First-principles data

crystal & symmetry & system & method & calculated VBM–CBM gap [eV] \\
\hline
HgAlSF & #156 & - & DFT (LDA) & 1.18 \\
W2Al & #139 & keeping the V2Al lattice & DFT-r2SCAN & 0.00 \\
AsSeCl & #156 & external pressure of 4 GPa & DFT (LDA) & 0.76 \\
InGaAlP3 & C2221 & on the lattice of InGaAlAs3 & DD-PBE0+SOC & 1.53 \\